DFT results

r2SCAN+rVV10 gives the band of the Si-O stretch of O bonded to two Si (mixed with the O-Si stretch of SiH3 bonded to O; one mode per cell) at the reacting site after the step O-H* + SiH3(NiPr2) → O-SiH3* + HNiPr2 on amorphous SiO$_{2}$ with 4.1 OH/nm² (cell area 1.5 nm²) (remark: not checked against measurements; one small patch, and a learned potential made the glass; the product may have lower forms) an infrared intensity (per cell, field normal to the surface) of 110 km/mol.
r2SCAN meta-GGA gives an O atom (bonded to 3 In and 1 Zn; 2.63 Å from the defect) at an O vacancy holding one H (charge -1; as H on metal; the missing O was bonded to 1 In, 1 Ga and 1 Zn; nearest metals Zn at 1.6 Å, In at 2.0 Å, Ga at 2.5 Å, Zn at 3.1 Å and Zn at 3.5 Å) in a-InGaZnO$_{4}$ model prepared by cooling at 270 K/ps (remark: such values missed their lab check; a learned potential made the glass; it may ionize in a larger cell; metals trap two of the electrons, and in HSE06 such forms are almost never as stable as charge +1; includes a lasting rearrangement of the glass) a quadrupole coupling C_Q of ¹⁷O of 2.32 MHz and a field-gradient asymmetry η of 0.73.
DFT (PBEsol) gives a single W adatom on Mo(110) with Al in a quarter of its top layer (remark: not checked against measurements; the added element's arrangement is assumed) a hopping diffusion barrier in the easiest direction of 1.654 eV.
r2SCAN+rVV10 predicts that SiH3(NMe2) adsorbed on Si(111), with one CH3 on each top Si atom (molecularly adsorbed at 0.87 per nm²) has a deformation energy of the surface of 0.00 eV, a deformation energy of the adsorbate of 0.00 eV, an interaction energy of the deformed adsorbate and surface of -0.36 eV and a nonlocal dispersion term of the adsorption energy of -0.24 eV.